r²SCAN predicts that Ba1 Be1 F1 O4 P1 (space group Cc) has a V_zz(Ba) of 6.91 ×10²¹ V/m², a (V_xx − V_yy)/V_zz at the Ba site of 0.69, a modulus of the barium nuclear quadrupole coupling e²Qq/h of 39.5 MHz, a highest NQR transition frequency for Ba of 21.3 MHz, a V_zz(Be) of 0.072 ×10²¹ V/m² and a (V_xx − V_yy)/V_zz at the Be site of 0.23.
r²SCAN+rVV10 predicts that K3CrPu2Se6 (space group C2/m) has a V_zz(Cr) of 0.33 ×10²¹ V/m², a (V_xx − V_yy)/V_zz at the Cr site of 0.29, a modulus of the chromium nuclear quadrupole coupling e²Qq/h of 1.21 MHz and a highest NQR transition frequency for Cr of 0.611 MHz.
r²SCAN+rVV10 predicts that Bi1 In2 Se4 (space group Imma) has a V_zz(Bi) of -16.4 ×10²¹ V/m², a (V_xx − V_yy)/V_zz at the Bi site of 0.08, a modulus of the bismuth nuclear quadrupole coupling e²Qq/h of 167 MHz and a highest NQR transition frequency for Bi of 27.9 MHz.
r²SCAN predicts that Mn1 Ni1 Pd6 (space group P4/mmm) has a V_zz(Mn) of -0.08 ×10²¹ V/m², a (V_xx − V_yy)/V_zz at the Mn site of 0.00, a modulus of the manganese nuclear quadrupole coupling e²Qq/h of 0.676 MHz, a highest NQR transition frequency for Mn of 0.203 MHz, a V_zz(Ni) of 4.80 ×10²¹ V/m² and a (V_xx − V_yy)/V_zz at the Ni site of 0.00.
r²SCAN+U+rVV10 predicts that I8 Mn2 Te1 (space group C2/m) has a V_zz(Mn) of -2.82 ×10²¹ V/m², a (V_xx − V_yy)/V_zz at the Mn site of 0.71, a modulus of the manganese nuclear quadrupole coupling e²Qq/h of 22.5 MHz, a highest NQR transition frequency for Mn of 6.25 MHz, a V_zz(Te) of 7.53 ×10²¹ V/m² and a (V_xx − V_yy)/V_zz at the Te site of 0.01.
r²SCAN gives Sc2Hf2Zr3 (space group C2/m) a V_zz(Sc) of -1.10 ×10²¹ V/m², a (V_xx − V_yy)/V_zz at the Sc site of 0.53, a modulus of the scandium nuclear quadrupole coupling e²Qq/h of 5.85 MHz, a highest NQR transition frequency for Sc of 1.22 MHz, a V_zz(Hf) of 15.0 ×10²¹ V/m² and a (V_xx − V_yy)/V_zz at the Hf site of 0.83.
r²SCAN gives Ge8 Ni13 Zn1 (space group P3121) a V_zz(Zn) of -4.22 ×10²¹ V/m², a (V_xx − V_yy)/V_zz at the Zn site of 0.05, a modulus of the zinc nuclear quadrupole coupling e²Qq/h of 12.4 MHz and a highest NQR transition frequency for Zn of 3.73 MHz.
r²SCAN+rVV10 predicts that Bi2 Fr1 In1 (space group C2/c) has a V_zz(Fr) of 8.49 ×10²¹ V/m², a (V_xx − V_yy)/V_zz at the Fr site of 0.46, a V_zz(In) of 3.31 ×10²¹ V/m², a (V_xx − V_yy)/V_zz at the In site of 0.55, a modulus of the indium nuclear quadrupole coupling e²Qq/h of 61.8 MHz and a highest NQR transition frequency for In of 10.0 MHz.
r²SCAN+rVV10 predicts that La4RhTe3 (space group P2/c) has a V_zz(Rh) of 13.1 ×10²¹ V/m² and a (V_xx − V_yy)/V_zz at the Rh site of 0.04.
r²SCAN gives Rh5 Ti6 V1 (space group Immm) a V_zz(V) of 0.22 ×10²¹ V/m², a (V_xx − V_yy)/V_zz at the V site of 0.39, a modulus of the vanadium nuclear quadrupole coupling e²Qq/h of 0.274 MHz and a highest NQR transition frequency for V of 0.058 MHz.
r²SCAN gives Zr3Co2Au3 (space group P-62m) a V_zz(Zr) of 4.47 ×10²¹ V/m², a (V_xx − V_yy)/V_zz at the Zr site of 0.06, a modulus of the zirconium nuclear quadrupole coupling e²Qq/h of 19.0 MHz, a highest NQR transition frequency for Zr of 5.70 MHz, a V_zz(Co) of 7.49 ×10²¹ V/m² and a (V_xx − V_yy)/V_zz at the Co site of 0.00.
r²SCAN gives C3 La1 Sc1 W2 (space group Cm) a V_zz(La) of -14.1 ×10²¹ V/m², a (V_xx − V_yy)/V_zz at the La site of 0.70, a modulus of the lanthanum nuclear quadrupole coupling e²Qq/h of 70.2 MHz, a highest NQR transition frequency for La of 14.2 MHz, a V_zz(Sc) of 1.63 ×10²¹ V/m² and a (V_xx − V_yy)/V_zz at the Sc site of 0.17.
r²SCAN+rVV10 gives Cl4 K1 O1 V1 (space group C2) a V_zz(K) of 0.35 ×10²¹ V/m², a (V_xx − V_yy)/V_zz at the K site of 0.07, a modulus of the potassium nuclear quadrupole coupling e²Qq/h of 0.504 MHz, a highest NQR transition frequency for K of 0.252 MHz, a V_zz(V) of -2.18 ×10²¹ V/m² and a (V_xx − V_yy)/V_zz at the V site of 0.66.
r²SCAN gives As1 Sc4 Se4 (space group I4/m) a V_zz(Sc) of 1.61 ×10²¹ V/m², a (V_xx − V_yy)/V_zz at the Sc site of 0.49, a modulus of the scandium nuclear quadrupole coupling e²Qq/h of 8.56 MHz, a highest NQR transition frequency for Sc of 1.79 MHz, a V_zz(As) of 8.07 ×10²¹ V/m² and a (V_xx − V_yy)/V_zz at the As site of 0.00.
r²SCAN+rVV10 gives C8H5NO3 (space group P21/c) a V_zz(N) of 11.5 ×10²¹ V/m², a (V_xx − V_yy)/V_zz at the N site of 0.82, a modulus of the nitrogen nuclear quadrupole coupling e²Qq/h of 5.69 MHz and a highest NQR transition frequency for N of 5.44 MHz.
r²SCAN+rVV10 gives Ag1 Br4 I1 Pb2 (space group C2/m) a V_zz(Ag) of 2.52 ×10²¹ V/m², a (V_xx − V_yy)/V_zz at the Ag site of 0.80, a V_zz(Pb) of 13.6 ×10²¹ V/m², a (V_xx − V_yy)/V_zz at the Pb site of 0.03, a V_zz(I) of -31.6 ×10²¹ V/m² and a (V_xx − V_yy)/V_zz at the I site of 0.32.
r²SCAN+rVV10 gives Cl3 Rh1 Sr4 (space group P2/c) a V_zz(Rh) of -8.66 ×10²¹ V/m² and a (V_xx − V_yy)/V_zz at the Rh site of 0.16.
r²SCAN predicts that Rh5 Sc1 Ti4 (space group P4/mmm) has a V_zz(Sc) of -2.72 ×10²¹ V/m², a (V_xx − V_yy)/V_zz at the Sc site of 0.00, a modulus of the scandium nuclear quadrupole coupling e²Qq/h of 14.5 MHz and a highest NQR transition frequency for Sc of 3.11 MHz.
r²SCAN gives H6 Hg1 K2 Zn2 (space group P-1) a V_zz(K) of 0.90 ×10²¹ V/m², a (V_xx − V_yy)/V_zz at the K site of 0.63, a modulus of the potassium nuclear quadrupole coupling e²Qq/h of 1.31 MHz, a highest NQR transition frequency for K of 0.697 MHz, a V_zz(Zn) of 11.5 ×10²¹ V/m² and a (V_xx − V_yy)/V_zz at the Zn site of 0.79.
r²SCAN predicts that Al9 La3 Zn2 (space group Immm) has a V_zz(Zn) of 1.43 ×10²¹ V/m², a (V_xx − V_yy)/V_zz at the Zn site of 0.93, a modulus of the zinc nuclear quadrupole coupling e²Qq/h of 4.21 MHz and a highest NQR transition frequency for Zn of 1.13 MHz.
r²SCAN gives Ga4 In1 Pd3 Sr2 (space group P-4m2) a V_zz(Sr) of 2.30 ×10²¹ V/m², a (V_xx − V_yy)/V_zz at the Sr site of 0.50, a modulus of the strontium nuclear quadrupole coupling e²Qq/h of 17.0 MHz, a highest NQR transition frequency for Sr of 2.77 MHz, a V_zz(In) of -5.19 ×10²¹ V/m² and a (V_xx − V_yy)/V_zz at the In site of 0.00.
r²SCAN+U gives Cl5 K1 Li1 Pu1 (space group C2/c) a V_zz(K) of 2.22 ×10²¹ V/m², a (V_xx − V_yy)/V_zz at the K site of 0.18, a modulus of the potassium nuclear quadrupole coupling e²Qq/h of 3.24 MHz, a highest NQR transition frequency for K of 1.63 MHz, a V_zz(Li) of 0.028 ×10²¹ V/m² and a (V_xx − V_yy)/V_zz at the Li site of 0.28.
r²SCAN+rVV10 predicts that Cs2 Na2 P2 Se6 (space group C2/m) has a V_zz(Cs) of 8.61 ×10²¹ V/m², a (V_xx − V_yy)/V_zz at the Cs site of 0.28, a modulus of the cesium nuclear quadrupole coupling e²Qq/h of 0.714 MHz, a highest NQR transition frequency for Cs of 0.152 MHz, a V_zz(Na) of -1.58 ×10²¹ V/m² and a (V_xx − V_yy)/V_zz at the Na site of 0.89.
r²SCAN+U predicts that Mn1 O6 Rh1 Te1 (space group P-31c) has a V_zz(Te) of 5.15 ×10²¹ V/m², a (V_xx − V_yy)/V_zz at the Te site of 0.01, a V_zz(O) of -12.1 ×10²¹ V/m², a (V_xx − V_yy)/V_zz at the O site of 0.43, a modulus of the oxygen nuclear quadrupole coupling e²Qq/h of 7.46 MHz and a highest NQR transition frequency for O of 2.17 MHz.